1. bixbyite In2O3 (space group Ia-3, #206), Co incorporated on the In sublattice, charge +1, spin 1/2, on the In site with 6 O at a mean 2.18 Å, about S6 symmetry, nucleus: In with 6 O at 2.17 to 2.21 Å, 5.07 Å from the atom with the most spin, mean of 6 alike: HSE06 (remark: the isotropic part lacks core polarization) isotropic part of the ¹¹⁵In hyperfine interaction 2.48 MHz, anisotropic ¹¹⁵In hyperfine interaction constant b (A∥ = a + 2b) 0.14 MHz
2. InGaZnO4 (space group P2/m), Al on Ga's site next to a vacancy of Zn, Ga and Zn ordered in rows, charge -1, spin 1/2, about C1 symmetry, nucleus: In with 6 O at 2.10 to 2.26 Å, 4.64 Å from the atom with the most spin: PBEsol on HSE06 geometries (remark: this charge is never the stable one; the isotropic part lacks core polarization) isotropic part of the ¹¹⁵In hyperfine interaction -47.9 MHz, anisotropic ¹¹⁵In hyperfine interaction constant b (A∥ = a + 2b) 1.55 MHz